- TaN (P-6m2), I migration by the interstitial mechanism, at rest I takes a site of N and pushes that atom out, in the slowest direction, along [001]: PBEsol + harmonic transition-state theory on rescaled r²SCAN geometries and vibrations (remark: not checked against measurements; the small cell strains the interstitial, raising its energy; the small cell strains the saddle, raising its energy; one saddle of the network is mostly a move of host atoms, with an assumed prefactor; a lower path may have been missed; most of the impurity would be trapped at vacancies, so a measured diffusivity would be lower) log10 of the diffusion coefficient in m²/s at 100 °C -101.3, log10 of the diffusion coefficient in m²/s at 400 °C -59.3, log10 of the diffusion coefficient in m²/s at 800 °C -39.8, activation energy for diffusion from the Arrhenius slope at 400 °C 6.98 eV, common logarithm of the diffusion frequency factor D₀ in m²/s at 400 °C -7.1
- aqueous [Cr(C2H8N2)2(H2O)2]³⁺, octahedral, quartet, ligand bound by 4 amine N; ligand, in any protonation state: ethylenediamine: ωB97M-V/SMD//B3LYP-D4 with 12 explicit outer waters net IAO charge on the outer-sphere waters 0.51 e
- fluorinated rutile SnO2(110), with 9.3 F per nm², reaction Sn(N2H4)2* + 4 F* → Sn vacancy + SnF4(N2H4)2(g) at a top Sn atom (originally bonded to 5 O and 1 F), 1.29 nm² cell: r²SCAN+rVV10 (remark: not checked against measurements; a state may be metastable; sensitive to the slab's thickness) etch product desorption energy 4.13 eV
- SiCl<sub>3</sub>N(CH<sub>3</sub>)<sub>2</sub>* on Si-terminated HfSi(210) (cell axes b < c < a): rev-vdW-DF2 (remark: this method missed its lab check on binding energies) ΔG<sub>ads</sub> (harmonic approximation, 200 °C, 10 Pa) 0.53 eV, ΔG<sub>ads</sub> (harmonic approximation, 300 °C, 10 Pa) 0.82 eV, ΔG<sub>ads</sub> (harmonic approximation, 400 °C, 10 Pa) 1.10 eV